Calculated properties

Ti<sub>4</sub>Rh<sub>3</sub>Au<sub>5</sub> in No. 12 by PET-OMat-S (machine-learned potential) → ΔE<sub>f</sub> -0.44 eV atom⁻¹